Crystal  System  Theory  E_vac − E_CBM [eV]
ReOF2  Bi substituting for Re in a sheet, 1 in 8  SCAN+rVV10  6.89